Computed values

We ran optB88-vdW//rev-vdW-DF2 on the reaction Ir(CH2CHCH2)(CH2CCH2)* → Ir(CH2CHCH2)* + CH2CCH2* on Ir(211) (remark: this method puts whole depositions too far uphill) and found that its reaction energy with each species adsorbed separately is -0.22 eV. When a free-standing (010) film of 8 cation layers cut from polar orthorhombic (Pca21) Hf0.5Zr0.5O2 (polar axis c, Hf and Zr in alternate planes, bare) is calculated with r²SCAN+rVV10 (remark: not checked against measurements), the mean effective coordination number CN_eff for cation plane 1 from the top surface and its counterpart from the bottom surface is 5.4, the mean effective coordination number CN_eff for cation plane 2 from the top surface and its counterpart from the bottom surface is 6.8, the mean effective coordination number CN_eff for cation plane 3 from the top surface and its counterpart from the bottom surface is 6.8 and the mean effective coordination number CN_eff for cation plane 4 from the top surface and its counterpart from the bottom surface is 6.8. We ran HSE06 on r²SCAN+rVV10 geometries on Ge_Zr at the 180° domain wall on (010) in polar orthorhombic ZrO$_{2}$ (space group Pca2_1) (tetragonal mode preserved across the wall, polar layers in registry, charge state 0, defect at (0, 0, 0) in the nonpolar parent cell, one defect per 54 Å² of wall, wall motion with O remaining inside its cation tetrahedron) (remark: not checked against measurements; the wall slides freely from some places) and found that its ΔE$_{barrier}$ for the DW to pass the defect, overall, easier direction is 0.702 eV and its overall energy barrier for the domain wall to pass the defect, harder direction is 0.703 eV. We ran PBEsol on the interface between bcc Mo(110) and C49-type ZrSi$_{2}$(001) (listed bottom to top, common cell with 12:3 surface unit cells, peak strain 1.9%, successive crystals' close-packed directions rotated 17°) (remark: the same calculation in r2SCAN missed its lab check; an idealized interface) and found that its work of adhesion between the lower Mo and the upper ZrSi$_{2}$ is 3.79 J m⁻². When Fe$_{i}$ in 2H-AlN (q = +1, S = 3/2, n$_{def}$ = 1×10²⁰ cm⁻³, without phonon–carrier scattering, orientational average) is calculated with HSE06 (partly with r²SCAN force constants) + T-matrix and Boltzmann transport (remark: the same calculation in r2SCAN missed its lab check on dopants that give free carriers; the defect's scattering is probably a little low; leaves out scattering by the defect's spin or reorientation), the phonon thermal conductivity at 300 K including only the defect's force-constant perturbation and not its mass is 209 W m-1 K-1. We ran HSE06 on the N$_{C}$–P$_{C}$ center in 4H-SiC (4H polytype, charge +1, spin 1/2, on the hexagonal site of C and the hexagonal site of C, about C1 symmetry, nucleus: Si with 3 C at 1.87 to 1.89 Å and 1 N at 1.90 Å, 2.74 Å from the atom with the most spin) (remark: sensitive to the k-mesh; the isotropic part lacks core polarization) and found that its ²⁹Si A-tensor principal component of least magnitude is -7.67 MHz, its intermediate-magnitude principal value of the ²⁹Si hyperfine tensor is 8.48 MHz and its ²⁹Si principal hyperfine coupling constant of largest magnitude is 9.57 MHz. We ran r²SCAN on HSE06 geometries on Sc$_{i}$ in c-Si (charge +2, spin 1/2, about C3v symmetry, nucleus: Si with 4 Si at 2.33 to 2.48 Å and 1 Sc at 2.49 Å, 2.49 Å from the atom with the most spin) and found that its site spin magnetisation (Voronoi-cell integration) is 0.023 electrons. We ran r2SCAN on an O atom (bonded to 2 In, 1 Ga and 1 Zn; 3.38 Å from the defect) at an O vacancy (charge +2; the missing O was bonded to 1 In, 1 Ga and 1 Zn; nearest metals Zn at 2.1 Å, In at 2.5 Å, Ga at 3.0 Å, Ga at 3.1 Å and Ga at 3.5 Å) in amorphous InGaZnO$_{4}$ quenched at 270 K/ps (remark: not checked against measurements; a learned potential made the glass; without the cell's charged background, about 0.2 eV higher per unit of positive charge; with the core hole its sign may differ) and found that its O 1s binding energy shift in the initial-state approximation, relative to the O mean in the pristine film is -0.14 eV and its ΔE$_{B}$(O 1s, initial state) with respect to the same site in the defect-free cell is 0.22 eV. When Li and In co-doped wurtzite ZnO (4.17% and 4.17% of cation sites, respectively) (no applied stress, one SQS realization with cell contents Zn$_{44}$Li$_{2}$In$_{2}$O$_{48}$) is calculated with r²SCAN+rVV10 (remark: not checked against measurements), the squared thickness-mode coupling factor k_t² is 10.2 %. When the reaction Ru(CH3C(O)CHC(CH2)O)(acac)(CO)2* → Ru(acac)(CO)2* + CH3C(O)CHC(CH2)O* on Ru(0001) precovered with 15.7 Si per nm² (1.59 nm² cell, acac: acetylacetonate) is calculated with optB88-vdW//rev-vdW-DF2 (remark: the same calculation in rev-vdW-DF2 missed its lab check on clean surfaces' barriers; the search may have missed a lower arrangement of the layer; the barrier may be far too high, as the top wasn't joined to the reactant; no saddle, as the path falls straight to the products; further bonds break past the saddle), the proposed-path peak energy vs. separately adsorbed products is 2.43 eV. We ran HSE06-D3//r²SCAN+rVV10 on AlMe3 adsorbed on hydroxylated α-Al2O3(0001), with 5.1 terminal OH and 5.1 bridging OH per nm² (adsorbed as the whole molecule, 0.73 per square nanometre) (remark: not checked against measurements) and found that its E$_{ads}$ (vs. ½ Al2Me6) is -0.94 eV. When the etch step (*Ge)2(*GeH)Si(OH) + H2O(g) → (*Ge)(*GeH)Si(OH)2 + *GeH (H2O breaking the Si-Ge back bond) on H-terminated Si$_{0.5}$Ge$_{0.5}$(100)-(2×1) with one H per dimer atom (1.22 nm² slab cell, reaction at the Si with starting bonds of 1.66 Å to O and 2.39, 2.39 and 2.46 Å to Ge, of which the 2.39 Å one is cleaved) is calculated with r²SCAN+rVV10 (remark: its k-points omit Γ, so the gap may be too wide; one random arrangement of the alloy), the highest occupied level of the slab relative to the vacuum level before reaction is -4.91 eV and the position of the slab's lowest empty level prior to reaction, with the vacuum level set to zero is -3.27 eV. When Mn$_{Ga}$ in wurtzite GaN (charge +2, spin 1, about C3v symmetry, nucleus: Ga with 4 N at 1.92 to 2.05 Å, 3.21 Å from the atom with the most spin, mean of 9 alike) is calculated with r²SCAN on HSE06 geometries, the e²qQ/h for ⁶⁹Ga is 29.4 MHz and the site spin magnetisation (Voronoi-cell integration) is 0.009 electrons. When the gas-phase reaction SiI3N(CH3)2 → CH3NCH2 + SiHI3 is calculated with r²SCAN+rVV10//PBE0-D3(BJ) (remark: the same calculation in ωB97M-V missed its lab check on main-group barriers), the Eyring activation enthalpy at 298 K (single step) is 276.0 kJ/mol. When the reaction [C6H5N]H* + Hf(NMe2)4 → [C6H5N]Hf(NMe2)3* + HNMe2 (Hf(NMe2)4 = tetrakis(dimethylamido)hafnium) at a full inhibitor layer of aniline (bound by aniline → C6H6N* + ½ H2; 2.6 per nm²) on bare Mo(110) (1.54 nm² cell, gas at 10 Pa) is calculated with transition-state theory on optB88-vdW//r²SCAN+rVV10 (remark: not checked against measurements; with estimated vibrations), the log10 of the net rate per site in s⁻¹ at 150 °C, for this reaction in the absence of competing ones is -11.1, the log10 of the net rate per site in s⁻¹ at 250 °C, for this reaction in the absence of competing ones is -10.2 and the log10 of the net rate per site in s⁻¹ at 350 °C, for this reaction in the absence of competing ones is -9.5. When polar orthorhombic (Pca21) ZrO2 with La on 3.12% of the cation sites, Gd on 3.12% of the cation sites and compensating vacancies on 1.56% of the O sites (stress-free, one quasi-random Zr30LaGdO63 cell, uniform polarization reversal through the tetragonal structure) is calculated with r²SCAN+rVV10, the mean anion shift relative to the cation sublattice is 0.523 Å and the average dynamical charge per anion along the switching path is -1.97 e. We ran r2SCAN on an O atom (bonded to 2 Ga and 1 Zn; 2.83 Å from the defect) at an O vacancy holding one H (charge +1; as H on metal; the missing O was bonded to 2 Ga and 1 Zn; nearest metals Ga at 1.9 Å, Ga at 2.0 Å, Ga at 3.2 Å, Ga at 3.3 Å and Zn at 3.5 Å) in amorphous Ga-Zn oxide (Ga:Zn = 5:1) (remark: such values missed their lab check; a learned potential made the glass) and found that its oxygen-17 quadrupolar coupling C_Q is 6.02 MHz and its asymmetry parameter of the nuclear quadrupole interaction is 0.47. We ran PBE0-D3(BJ)//ωB97X-D3(BJ) on the gas-phase dissociative ionization e⁻ + phenol → C6H5O⁺ (SMILES Oc1[c]cccc1) + H + 2 e⁻ and found that its reaction threshold energy from thermochemistry at 0 K is 13.04 eV. When ScRu$_{3}$C (scandium ruthenium carbide) in #221 (r2SCAN-relaxed structure) is calculated with PBEsol, the G/A (ballistic) across (001) is 0.648 ×10¹⁵ S/m², the G/A (ballistic) across (110) is 0.587 ×10¹⁵ S/m² and the G/A (ballistic) across (111) is 0.596 ×10¹⁵ S/m². When gaseous SnCl2(py) (name: dichloro(pyridine)tin) is calculated with binary-encounter-Bethe (BEB) theory on Hartree-Fock orbitals with an ωB97M-V threshold (remark: not checked against measurements), the electron-impact ionisation rate coefficient for Maxwellian electrons at kT = 2 eV is 7.4e-16 m³/s, the electron-impact ionisation rate coefficient for Maxwellian electrons at kT = 3 eV is 5.5e-15 m³/s, the electron-impact ionisation rate coefficient for Maxwellian electrons at kT = 5 eV is 3.3e-14 m³/s and the electron-impact ionisation rate coefficient for Maxwellian electrons at kT = 10 eV is 1.6e-13 m³/s. When aqueous [HfCl(OH)4(H2O)]⁻ (octahedral, singlet) is calculated with ωB97M-V/SMD//B3LYP-D4 with no outer waters, the HOMO energy is -9.666 eV, the LUMO level (possibly a diffuse orbital) is 0.698 eV, the solvation energy from a continuum solvent model is -323.0 kJ/mol and the molecular dipole moment referenced to the center of mass is 8.27 D. We ran ωB97X-D3(BJ) on gaseous SnH2(vinyl)⁺ (singlet, cation of: dihydrido(vinyl)tin) and found that its zero-point energy is 1.516 eV, its lowest vibrational frequency in the harmonic approximation is 191 cm^-1 and its highest harmonic vibrational frequency is 3243 cm^-1. We ran RPBE//rev-vdW-DF2 on SiH$_{3}$SiH adsorbate on the silicon-terminated (112) face of tetragonal-phase MoSi$_{2}$ (remark: the same calculation in rev-vdW-DF2 missed its lab check) and found that its formation energy ΔE$_{f}$ with respect to gaseous SiH$_{4}$ and H$_{2}$ is -0.17 eV. We ran PBEsol on rescaled r²SCAN geometries on a free-standing [100] nanowire (d = 0.46 nm) of RhSi (rhodium silicide) in #198 (6 atoms per unit cell, composition Rh$_{3}$Si$_{3}$) (remark: partly reconstructed from the ideal cut) and found that its g(E$_{F}$), electronic density of states per atom at the Fermi level is 0.535 states/(eV atom).